{"compound": "Zr3SiO8", "space_group": "Immm, orthorhombic", "method": "r2SCAN", "atomic volume [A^3/atom]": 12}
{"compound": "Ga4SbAs3", "space_group": "P-43m, cubic", "method": "PBE+D3", "B_0 [GPa]": 57}
{"compound": "Cs2CuInI6", "space_group": "Fm-3m, cubic", "system": "external pressure of 1 GPa", "method": "r2SCAN", "remark": "without LO-TO splitting", "top zone-centre optical mode [cm⁻¹]": 133}
{"compound": "Mo2SSeTe2", "space_group": "P3m1, trigonal", "system": "(0001) biaxial strain, ε_∥ = +2%, ε_⊥ = 0", "method": "PBE0", "remark": "doubtful", "theoretical bandgap [eV]": 0.9}
{"compound": "VNb2TaS8", "space_group": "Cmmm", "method": "PBEsol", "total magnetic moment per atom [Bohr magnetons per atom]": 0.1}
{"compound": "Al2BN3", "system": "sheet, +1% biaxial strain in its plane", "method": "PBE+D3", "strain energy per atom [meV per atom]": 5.603, "mean in-plane stress (σ_xx + σ_yy)/2 (negative in compression) [N/m]": 2.344}
{"compound": "B2CS", "space_group": "R3m, rhombohedral", "system": "external pressure of 1.5 GPa", "method": "LDA", "hole effective mass (harmonic mean over directions) [m_e]": 0.394}
{"compound": "TiPtNi2Si4", "space_group": "Pm, monoclinic", "system": "external pressure of 5 GPa", "method": "LDA", "atomic volume [A^3/atom]": 13}
{"compound": "Mo3ReS8", "space_group": "P-6m2, hexagonal", "system": "-1.5% isotropic strain within the (0001) plane", "method": "GFN1-xTB (tight binding)", "remark": "doubtful: it relaxed to a cell whose proportions differ from the given one's by over 8%", "electronic density of states near the Fermi level (within about 0.4 eV) [states/eV per atom]": 0.219, "strain energy per atom [meV per atom]": 4.918, "average in-plane stress (tensile positive) [GPa]": -3.002}
{"compound": "TiSe2", "system": "sheet", "method": "HSE06", "theoretical bandgap [eV]": 0.0}
{"compound": "GeSi5N8", "space_group": "I-4, tetragonal", "system": "+1.5% isotropic strain within the (100) plane", "method": "HSE06@PBE", "theoretical smallest direct gap [eV]": 5.275}
{"compound": "GaAlO3", "space_group": "R3c, rhombohedral", "system": "+0.75% isotropic strain within the (0001) plane", "method": "PET-OMat-S+D3(BJ) (machine-learned potential)", "atomic volume [A^3/atom]": 9}